Formula, Space group, Case, Method, Result
NiSb2Sn, "R3m, no. 160", -, DFT (r2SCAN), mean density of states in a window of roughly ±0.2 eV centred on E_F 0.585 states/eV per atom; mean carrier speed at the Fermi energy 6.075 10⁵ m/s
C2SiW(11-20) surface, "R3m, no. 160", thickness t = 9.3 Å, DFT (r2SCAN), mean density of states in a window of roughly ±0.2 eV centred on E_F 0.364 states/eV per atom